Simulation summary

- LiMgBS3 (#9): HSEsol clamped-ion dielectric permittivity ε(∞) 4.11, frequency of the lowest-lying optic mode at the zone centre 62 cm^-1, highest phonon frequency at Γ with the non-analytical term correction 942 cm^-1
- Li8Al6Ti6TaNb9O50 (#1): r²SCAN clamped-ion dielectric permittivity ε(∞) 4.57, minimum optical vibrational frequency 13 cm^-1, highest phonon frequency at Γ with the non-analytical term correction 1057 cm^-1, maximum principal value of the niobium Born effective charge tensor 9.59 e, maximum principal refractive index n_max 2.15
- AlN (Pmn21): r²SCAN clamped-ion dielectric permittivity ε(∞) 4.16, frequency of the lowest-lying optic mode at the zone centre 159 cm^-1, highest phonon frequency at Γ with the non-analytical term correction 948 cm^-1, average frequency of the IR-active modes 642 cm^-1 [experiment: AlN (P63mc): electronic permittivity 4.6]
- Tm10Zr4O23 (#38): r²SCAN0 clamped-ion dielectric permittivity ε(∞) 3.28, frequency of the lowest-lying optic mode at the zone centre 36 cm^-1, highest phonon frequency at Γ with the non-analytical term correction 796 cm^-1